First-principles data

LDA run on InAlO3 (R3), +2.25% biaxial strain in (0001), no Poisson relaxation finished: ΔE vs. the undeformed cell = 16.46 meV/atom, mean in-plane stress σ∥ (positive = tensile) = 10.50 GPa
LDA run on SnS2 (I4/m), +1.5% strain applied along the [001] axis finished: ΔE vs. the undeformed cell = 1.468 meV/atom, applied uniaxial stress (σ > 0 for tension) = 1.165 GPa
PET-OMat-S (machine-learned potential) run on Hg4TeSe3 (P-43m), +1% equibiaxial strain in (001) finished: ΔE vs. the undeformed cell = 0.767 meV/atom, mean in-plane stress σ∥ (positive = tensile) = 0.380 GPa
PET-OMAD-S (machine-learned potential) run on MoRu3 (P3m1), +3% uniaxial strain along [0001], other dimensions held finished: ΔE vs. the undeformed cell = 18.95 meV/atom, applied uniaxial stress (σ > 0 for tension) = 14.27 GPa
GGA-PBE run on B1 BaS, ε = +2% along [001], all other strain components zero finished: ΔE vs. the undeformed cell = 3.411 meV/atom, applied uniaxial stress (σ > 0 for tension) = 1.597 GPa
PET-OMat-S (machine-learned potential) run on H4NF Ih, -0.5% equibiaxial strain in (0001) finished: ΔE vs. the undeformed cell = 0.053 meV/atom, mean in-plane stress σ∥ (positive = tensile) = -0.157 GPa
GGA-PBEsol run on stannite Cu2CdSnSe4 (I-42m), +2% uniaxial strain along [110] finished: ΔE vs. the undeformed cell = 1.773 meV/atom, applied uniaxial stress (σ > 0 for tension) = 1.240 GPa
EAM (force field) run on WMo2Al (Ama2), +1.2% uniaxial strain along [001] finished: ΔE vs. the undeformed cell = 1.974 meV/atom, applied uniaxial stress (σ > 0 for tension) = 3.191 GPa
MACE-MPA-0 (machine-learned potential) run on Zn2GaAl3O8 (Cm), -3% equibiaxial strain in (010) finished: ΔE vs. the undeformed cell = 15.62 meV/atom, mean in-plane stress σ∥ (positive = tensile) = -8.006 GPa
PET-OMat-S (machine-learned potential) run on CdHg5S6 (Pm), -1.5% biaxial strain in the (001) plane finished: ΔE vs. the undeformed cell = 3.343 meV/atom, mean in-plane stress σ∥ (positive = tensile) = -1.355 GPa
PET-OMAD-S (machine-learned potential) run on InGa6Sb7 (R3m), -2% strain applied along the [11-20] axis finished: ΔE vs. the undeformed cell = 2.436 meV/atom, applied uniaxial stress (σ > 0 for tension) = -1.337 GPa
MACE-MPA-0 (machine-learned potential) run on B1 CdTe, -4.5% biaxial strain in (001), no Poisson relaxation finished: ΔE vs. the undeformed cell = 46.20 meV/atom, mean in-plane stress σ∥ (positive = tensile) = -6.605 GPa
MACE-MPA-0 (machine-learned potential) run on TaWN2 (Cm), -0.8% biaxial strain in the (001) plane finished: ΔE vs. the undeformed cell = 1.195 meV/atom, mean in-plane stress σ∥ (positive = tensile) = -2.047 GPa
PET-OMAD-S (machine-learned potential) run on Sr2HfNbO6 (P4/mmm), +2.25% uniaxial strain along [110], other dimensions held finished: ΔE vs. the undeformed cell = 6.849 meV/atom, applied uniaxial stress (σ > 0 for tension) = 7.051 GPa
PET-OMat-S+D3(BJ) (machine-learned potential) run on Cd2ZnSTe2 (Imm2), +1% equibiaxial strain in (001) finished: ΔE vs. the undeformed cell = 0.896 meV/atom, mean in-plane stress σ∥ (positive = tensile) = 0.471 GPa
GGA-PBEsol run on NaYAsBr (P4/mmm), -3% biaxial strain in (001), no Poisson relaxation finished: ΔE vs. the undeformed cell = 25.29 meV/atom, mean in-plane stress σ∥ (positive = tensile) = -5.875 GPa